| Crystal | Space group | Functional | Harmonic mean of the directional hole effective masses [m₀] | Highest Gamma-point phonon wavenumber of the calculated cell [cm-1] | Enthalpy of mixing ΔH_mix from the P-1 end members Tl₂SiSe₃ and Rb₂SiSe₃ [meV per atom] |
|---|---|---|---|---|---|
| TlRbSiSe₃ | P1 | DFT-r2SCAN | 1.353 | 463.0 | -3.090 |